{"compound": "Co at the coincidence interface of Mo(110) with N-terminated wurtzite AlN(000-1)", "system": "most stable site, one solute atom per 0.84 nm², matched at 6:5 surface cells, rotated by 19.5°, AlN strained by 1.4% and -0.6%", "method": "DFT (r2SCAN)", "remark": "an idealized interface, with no sites tried inside the AlN", "shortest Co–N interatomic distance involving the solute [Å]": 2.54, "shortest Co–Mo interatomic distance involving the solute [Å]": 2.57, "shortest Co–Al interatomic distance involving the solute [Å]": 2.75, "net atomic charge of the Co solute (Bader) [e]": -0.05, "atomic magnetic moment of the Co solute, Hirshfeld partitioning [μB]": 1.82, "Voronoi cell volume of the Co solute [Å3]": 14.8}